Compound	System	Functional	Remark	Result
octafluorocyclobutane adsorbed on hydroxylated monoclinic HfO2(-111), with 2.3 terminal OH and 2.3 bridging OH per nm²	associative (non-dissociative) adsorption at 0.76 nm⁻²	r2SCAN+rVV10	-	slab deformation energy 0.03 eV; distortion energy of the adsorbate, E$_{dist}$,ads 0.03 eV; interaction energy between the deformed adsorbate and the deformed surface -0.72 eV; nonlocal correlation contribution to the adsorption energy (dispersion) -0.41 eV
SiCl$_4$ adsorbed on the hydroxylated (0001) surface of α-Al$_2$O$_3$, with 15.3 bridging OH groups per nm²	associative (non-dissociative) adsorption at 0.73 nm⁻²	r2SCAN+rVV10	-	slab deformation energy 0.00 eV; distortion energy of the adsorbate, E$_{dist}$,ads 0.01 eV; interaction energy between the deformed adsorbate and the deformed surface -0.46 eV; nonlocal correlation contribution to the adsorption energy (dispersion) -0.30 eV; change in zero-point vibrational energy on adsorption 0.01 eV; harmonic wavenumber of the highest-frequency adsorbate mode 615 cm-1
CH$_4$ adsorbed on the clean GaN(10$\bar{1}$0) surface	associative (non-dissociative) adsorption at 1.01 nm⁻²	r2SCAN+rVV10	-	slab deformation energy 0.01 eV; distortion energy of the adsorbate, E$_{dist}$,ads 0.02 eV; interaction energy between the deformed adsorbate and the deformed surface -0.31 eV; nonlocal correlation contribution to the adsorption energy (dispersion) -0.13 eV; change in zero-point vibrational energy on adsorption 0.03 eV; harmonic wavenumber of the highest-frequency adsorbate mode 3127 cm-1
H$_2$S adsorbed on the fluorinated wurtzite ZnO(10$\bar{1}$0) surface with a surface F density of 11.9 nm⁻²	associative (non-dissociative) adsorption at 0.75 nm⁻²	r2SCAN+rVV10	the surface is metastable, as it has a lower form; a bond of the surface opens	slab deformation energy 0.86 eV; distortion energy of the adsorbate, E$_{dist}$,ads 0.01 eV; interaction energy between the deformed adsorbate and the deformed surface -1.72 eV; nonlocal correlation contribution to the adsorption energy (dispersion) -0.11 eV; change in zero-point vibrational energy on adsorption 0.09 eV; harmonic wavenumber of the highest-frequency adsorbate mode 2530 cm-1